Simulation summary

| compound | space group | system | method | remark | result |
|---|---|---|---|---|---|
| Cd<sub>2</sub>SnSe<sub>4</sub> | #82 | - | r²SCAN+rVV10 | - | theoretical band gap 1.2 eV |
| BaPt<sub>2</sub>SnBi(0 1 0) surface | #11 | - | r²SCAN | - | work function 3.7 eV |
| Nb<sub>2</sub>Si | #140 | - | r²SCAN | - | bulk modulus 200 GPa |
| Sr<sub>3</sub>Al<sub>2</sub>As<sub>4</sub> | #15 | - | AMSET without the carriers' screening of phonons (r²SCAN's bands fitted to HSE06's, with spin-orbit coupling) | - | mobility of holes at 600 K by AMSET 23 cm²/(V s); peak power factor with holes at 600 K by AMSET 3.8 μW/(cm K²); Seebeck coefficient with 10¹⁹ holes per cm³ at 600 K by AMSET 283 μV/K; peak figure of merit with holes at 600 K for an assumed lattice 0.20; mobility of holes at 600 K by AMSET along the second-best axis 13 cm²/(V s); rate at which polar phonons scatter holes in the pure crystal at 600 K 171.6 per ps |
| Cu<sub>2</sub>ZnSiSeS<sub>3</sub> | #8 | - | r²SCAN | - | density 4.41 g/cm³; energy above competing phases 10 meV/atom; cohesive energy 3.79 eV/atom |
| PrCO | C2/m | - | HSE06 | 4f levels left out | theoretical band gap 4.4 eV |
| Cd<sub>2</sub>Si<sub>2</sub>SbAs<sub>3</sub> | #5 | - | strained cells' stresses (r²SCAN) | - | longitudinal modulus, as AMSET was given it 105 GPa |
| NaGaGe<sub>2</sub>O<sub>6</sub> pyroxene | - | - | r²SCAN | - | highest vibration at Γ, without the longitudinal shift 929 cm⁻¹; share of the strongest infrared line between 770 and 1250 cm⁻¹ in the strength of all 14 %; strength of the strongest infrared line between 770 and 1250 cm⁻¹ 863 km/mol per formula unit; strength per volume of all the infrared lines between 770 and 1250 cm⁻¹ 16.85 km/mol per Å³ |
| CdAlSbTe | #160 | - | r²SCAN | - | lattice thermal conductivity along a at 300 K by the Boltzmann equation in r2SCAN 9.79 W/(m K); lattice thermal conductivity along b at 300 K by the Boltzmann equation in r2SCAN 9.79 W/(m K); lattice thermal conductivity along c at 300 K by the Boltzmann equation in r2SCAN 7.00 W/(m K); free path beyond which half of the heat is carried at 300 K by the Boltzmann equation in r2SCAN 60.9 nm; mean lattice thermal conductivity with one isotope of each element at 300 K by the Boltzmann equation in r2SCAN 9.04 W/(m K); share of the heat-carrying phonons' scattering that is by four-phonon collisions at 300 K by the Boltzmann equation in r2SCAN 20.0 % |
| Ho<sub>2</sub>Co<sub>12</sub>Si<sub>7</sub> | #174 | - | r²SCAN+DMFT at 600 K with a fixed double counting, paramagnetic, with an assumed rate for phonons | with mostly assumed scattering | resistivity at 600 K by DMFT 237 μΩ cm; Seebeck coefficient at 600 K by DMFT -10.4 μV/K |
| Ag3TbTe3 | R-3, No. 148 | - | r²SCAN+rVV10 | 4f levels left out | theoretical band gap 1.4 eV |
| RbNbO3 | P4mm | (110) surface | r²SCAN | - | surface energy 0.6 J/m2 |
| ErIrGe | #62 | - | r²SCAN | - | highest zone-centre line's slope with pressure 2.61 cm⁻¹ per GPa; highest zone-centre line's Grüneisen parameter 1.71; highest Raman-active line's slope with pressure 2.61 cm⁻¹ per GPa; least Grüneisen parameter of a zone-centre line above 50 cm⁻¹ 1.25; bulk modulus under hydrostatic pressure 148 GPa; highest vibration at Γ, without the longitudinal shift 226 cm⁻¹ |
| Ta<sub>9</sub>VO<sub>25</sub> | #82 | - | r²SCAN | - | bulk modulus 186 GPa |
| Nb3SiC | Cmcm | (150) surface | r²SCAN+rVV10 | - | surface energy 2.7 J/m2 |
| AgIn<sub>5</sub>S<sub>8</sub> | #216 | - | HSE06 | - | theoretical least direct gap 1.06 eV |
| delafossite CuRhO<sub>2</sub> | #166 | - | r²SCAN+U+rVV10 | - | bulk modulus 185 GPa |
| CuGaSeS | #24 | - | r²SCAN | - | lattice thermal conductivity in its best direction at 300 K by the Boltzmann equation in r2SCAN 7.27 W/(m K) |
| Cu<sub>2</sub>HgSnSe<sub>2</sub>S<sub>2</sub> | #5 | - | HSE06 | - | theoretical least direct gap 0.51 eV |
| CsCuO | #63 | - | r²SCAN+U | - | theoretical least direct gap 1.71 eV |
| CrTiO<sub>3</sub>(OH) | #26 | - | r²SCAN+U | - | shear modulus 57 GPa; Young's modulus 150 GPa |
| Zn<sub>2</sub>SiTe<sub>4</sub> | #121 | - | Boltzmann equation in r²SCAN+rVV10 | - | ratio of the best direction's lattice thermal conductivity to the worst's at 300 K by the Boltzmann equation in r2SCAN 1.45; lattice thermal conductivity in its worst direction at 300 K by the Boltzmann equation in r2SCAN 4.73 W/(m K); mean width of the phonons, as a share of their frequency, in r2SCAN with dispersion forces at 300 K 1.0 %; mean lattice thermal conductivity at 300 K by the Boltzmann equation in r2SCAN 5.43 W/(m K) |
| TiSnO<sub>4</sub> | #65 | - | G0W0 from r²SCAN, with spin-orbit coupling where it matters, averaged at 300 K, over all directions | - | mean electron mass by G0W0 0.75 mₑ |
| Y4BiS2 | Cmcm | - | r²SCAN | - | bulk modulus 78 GPa |